Within DFT (PBEsol), Fe7Co2Al3 (Immm) is found to have a Co–neighbour distance averaged over the 8 closest atoms of 2.441 Å.